{"compound": "*CH3NC + *O → *CH2NC + *OH on Mo(110)", "method": "RPBE//rev-vdW-DF2", "activation barrier with respect to the separately adsorbed reactants [eV]": 1.75}